Ir2As2TeSe in P21 was studied in evGW0@r2SCAN, where its theoretical VBM–CBM gap equals 1.37 eV.

Within evGW0@r2SCAN, InAl3P4 in P-4m2 (at 1 GPa) is found to have a theoretical VBM–CBM gap of 2.35 eV.